Calculated properties

1. orthorhombic Ni₂₉Al₅P₅ [Pmmm, orthorhombic], (001) slab, another cut: r2SCAN surface energy γ 1.96 J m-2
2. BaLaAlHfO6 [F-43m]: HSEsol net magnetization 0.00 μB per atom
3. monoclinic Ti₂W₁₁Al₅ [P2/m, monoclinic]: r2SCAN V/N 15.8 Å³ per atom
4. monoclinic Sn₂WO₅ [C2/m, monoclinic]: PBEsol net magnetization 0.00 μB per atom
5. orthorhombic ZnBeSe₂ [Pmn2₁, orthorhombic]: r²SCAN+rVV10 V/N 19.7 Å³ per atom
6. alpha-BaCu₂S₂: r2SCAN net magnetization 0.00 μB per atom
7. hexagonal Nb₃S₄ [P6₃/m, hexagonal], (101̄0) slab: BEEF-vdW, on RPBE's structures BEEF-vdW hydrogen adsorption energy E_ads -0.86 eV, BEEF-vdW nitrogen adsorption energy E_ads -1.70 eV, BEEF-vdW adsorption energy difference (H minus N) 0.84 eV
8. tetragonal CuAl₂PN₄ [I4̄, tetragonal]: r2SCAN B0 223 GPa
9. orthorhombic ScMnB₄ [Pbam, orthorhombic]: r2SCAN ρ_calc 4.51 g/cm^3, energy relative to the most stable decomposition products -29 meV/atom, cohesion energy 6.03 eV/atom, N(EF) 0.25 per eV per atom
10. Ru6PdPt6Cu3Au5 [Cm]: r2SCAN modulus of elasticity in shear 60 GPa, Young's modulus of elasticity 165 GPa
11. orthorhombic Te₂SO₇ [Pmn2₁, orthorhombic]: HSE06 calculated smallest direct band-gap energy Eg,dir 5.01 eV, calculated fundamental gap including spin–orbit effects 4.77 eV
12. CaFe2O4-type BaLa₂O₄: r2SCAN V/N 17.9 Å³ per atom
13. trigonal Al₂O [P3̄m1, trigonal], (101̄0) slab: r²SCAN+rVV10 surface energy γ 1.24 J m-2
14. rhombohedral GaVO₄ [R3̄, rhombohedral], (0001) slab: band alignment in G0W0 (on r²SCAN's bands) G0W0 ionization potential 10.50 eV, EA (G0W0, most stable surface) 5.53 eV
15. monoclinic Fe₄Ni₁₅Ge [Cm, monoclinic]: r2SCAN ρ_calc 8.94 g/cm^3, energy relative to the most stable decomposition products 36 meV/atom, cohesion energy 4.73 eV/atom, N(EF) 0.61 per eV per atom
16. monoclinic LaPd₆ThSe₄S₄ [P2/m, monoclinic]: r2SCAN net magnetization 0.00 μB per atom
17. cubic Mg₆VO₈ [Fm3̄m, cubic]: r²SCAN+U modulus of elasticity in shear 95 GPa, Young's modulus of elasticity 235 GPa
18. tetragonal BaScSbS [P4/nmm, tetragonal], (001) slab: r²SCAN+rVV10 E_vac − EF 1.43 eV
19. orthorhombic Mg₂ThS₄ [Pnma, orthorhombic]: the study of doping limits (r²SCAN, against HSE06's band edges) p-type doping limit above the VBM 0.23 eV, upper limit of the Fermi level under n-type doping, measured down from the CBM -0.64 eV, larger of the n-type and p-type doping limits 0.23 eV
20. hexagonal Sc₂TlB₃ [P6̄m2, hexagonal], (0001) slab: r2SCAN surface energy γ 0.43 J m-2
21. Zn2AuScO4 [P-3m1]: r2SCAN V/N 12.8 Å³ per atom
22. tetragonal Zr₃Co₃₄Ga₃₃ [P4/m, tetragonal]: r2SCAN B0 172 GPa
23. Sc6Ta2C7 [Fm-3m], interstitial He: r2SCAN binding energy of a single interstitial He atom -0.61 eV, volume change on inserting one He atom 1.8 Å³, ΔM_tot of the cell on adding one He atom -0.79 μB
24. W2Si [P4/nmm]: r2SCAN V/N 14.7 Å³ per atom